First-principles data

Within r2SCAN meta-GGA, WSrN3 (#15) is found to have a B_0 of 88 GPa.
Within r2SCAN meta-GGA, Hf3TlN2 (#194) is found to have a B_0 of 181 GPa.
Within r2SCAN+U+rVV10, TiMnSm2O6 (#14) is found to have a B_0 of 179 GPa.
Within r2SCAN+rVV10, L12 Ag3Au (Pm-3m) is found to have a B_0 of 125 GPa.
Within r2SCAN+rVV10, YTi3N4 (Pm-3m) is found to have a B_0 of 250 GPa.
AlIn3N4 (#8) was studied in r2SCAN meta-GGA, where its B_0 equals 154 GPa.
SnZnLi2Te4 (#121) was studied in r2SCAN meta-GGA, where its B_0 equals 29 GPa.
Within r2SCAN meta-GGA, K7Cs2 (#166) is found to have a B_0 of 3 GPa.